gaseous TaCl3Br2, name: dibromotrichlorotantalum / ωB97M-V//ωB97X-D3(BJ) (remark: not checked against measurements) / VIE 10.71 eV / adiabatic ionisation energy to the rearranged cation 9.50 eV / vertical electron affinity EA_v 2.55 eV / AEA 2.85 eV / vertical detachment energy of the anion 3.10 eV
gaseous BH3(NMe3), name: trihydrido(trimethylamine)boron / r2SCAN-D4//ωB97X-D3(BJ) (remark: not checked against measurements) / VIE 9.94 eV / IP_ad 8.54 eV
gaseous SiCl3(dmp), name: trichloro(3-dimethylaminopropyl)silane / ωB97M-V//ωB97X-D3(BJ) (remark: not checked against measurements) / VIE 8.62 eV / IP_ad 7.74 eV / AEA 0.28 eV / vertical detachment energy of the anion 2.20 eV
gaseous Si(CH2tBu)(OMe)3, name: trimethoxy(neopentyl)silane / B2GP-PLYP-D3(BJ)//ωB97X-D3(BJ) (remark: not checked against measurements) / VIE 9.70 eV / IP_ad 8.78 eV
gaseous TiCl3(NSi2H6), name: trichloro(disilylamido)titanium / PBE0-D3(BJ)//ωB97X-D3(BJ) (remark: not checked against measurements) / VIE 9.97 eV / vertical electron affinity EA_v 1.84 eV / AEA 2.51 eV / vertical detachment energy of the anion 3.01 eV
gaseous AgBr, name: silver monobromide / ωB97M-V//ωB97X-D3(BJ) (remark: includes a large, rough spin-orbit shift; may be wrong, to judge by measurements) / VIE 9.28 eV
gaseous COBr2, name: carbonyl bromide / ωB97M-V//ωB97X-D3(BJ) / VIE 11.02 eV
gaseous MoCl4(NH2), name: amidotetrachloromolybdenum / B2GP-PLYP-D3(BJ)//ωB97X-D3(BJ) (remark: not checked against measurements) / VIE 8.73 eV / IP_ad 8.65 eV / vertical electron affinity EA_v 3.25 eV / AEA 3.57 eV / vertical detachment energy of the anion 3.72 eV
gaseous TaOF2, name: difluorooxotantalum / ωB97M-V//ωB97X-D3(BJ) (remark: not checked against measurements) / VIE 9.52 eV / IP_ad 9.01 eV / vertical electron affinity EA_v 1.82 eV / AEA 1.84 eV / vertical detachment energy of the anion 1.93 eV
gaseous CuCl(N2), name: chloro(dinitrogen)copper / r2SCAN-D4//ωB97X-D3(BJ) (remark: not checked against measurements) / VIE 9.84 eV / IP_ad 9.85 eV / vertical electron affinity EA_v 0.26 eV / AEA 0.64 eV / vertical detachment energy of the anion 1.25 eV
gaseous CuF2, name: copper difluoride / CCSD(T)//ωB97X-D3(BJ) / VIE 13.43 eV
gaseous SiO(OH)2, name: dihydroxooxosilicon / ωB97M-V//ωB97X-D3(BJ) (remark: not checked against measurements) / VIE 11.00 eV / IP_ad 10.35 eV / AEA 0.52 eV / vertical detachment energy of the anion 1.75 eV
gaseous SiH2(OH), name: dihydrido(hydroxo)silicon / PBE0-D3(BJ)//ωB97X-D3(BJ) (remark: not checked against measurements) / VIE 8.42 eV / IP_ad 7.41 eV / vertical electron affinity EA_v 0.44 eV / AEA 1.07 eV / vertical detachment energy of the anion 1.76 eV
gaseous C2F5, name: pentafluoroethyl radical / r2SCAN-D4//ωB97X-D3(BJ) (remark: not checked against measurements) / VIE 10.58 eV / vertical electron affinity EA_v 0.48 eV / vertical detachment energy of the anion 2.56 eV
gaseous Zr(MeCp)Me(OMe), name: methoxo(methyl)(methylcyclopentadienyl)zirconium / PBE0-D3(BJ)//ωB97X-D3(BJ) (remark: not checked against measurements) / VIE 5.88 eV / IP_ad 5.70 eV / vertical electron affinity EA_v 0.03 eV / AEA 0.13 eV / vertical detachment energy of the anion 0.17 eV
gaseous SiMe2(NC4H8), name: dimethyl(pyrrolidino)silicon / r2SCAN-D4//ωB97X-D3(BJ) (remark: not checked against measurements) / VIE 6.36 eV / IP_ad 5.37 eV / vertical electron affinity EA_v 0.13 eV / AEA 0.68 eV / vertical detachment energy of the anion 1.44 eV